Computed values

Compound, Symmetry, Functional, Remark, Result
NbSrLiO₄, "I4̄, #82", GGA-PBE, -, calculated density 3.95 g/cm3; energy relative to the most stable decomposition products 31 meV/atom; energy of cohesion 5.95 eV/atom
glaserite-type V₂YK₃O₈, -, r²SCAN, -, clamped-ion permittivity ε_∞ computed with the r2SCAN functional 3.15
L10 PdNi, -, GGA-PBE, -, largest local moment 0.81 Bohr magnetons; J_s 0.47 T; magnitude of the spin polarization at the Fermi level 80 %; min(E_non-FM) − E_FM 58 meV per magnetic atom
NiAs-type nickel bismuthide, -, r2SCAN+rVV10, -, average volume per atom 18.9 Å^3/atom
U₂KO₆, "P4/nmm, #129", r2SCAN+U, the magnetic order is undecided, magnetic moment 0.11 Bohr magnetons per atom
InPt₂Ca, "Cmc2₁, #36", r²SCAN, -, magnetic moment 0.00 Bohr magnetons per atom
AcCeF₆, "P2₁/m, #11", GGA-PBEsol, the magnetic order is undecided, largest local moment 0.94 Bohr magnetons; J_s 0.10 T; min(E_non-FM) − E_FM 0.0 meV per magnetic atom
VAgF₇, "P2₁/m, #11", r2SCAN+U, -, average volume per atom 16.4 Å^3/atom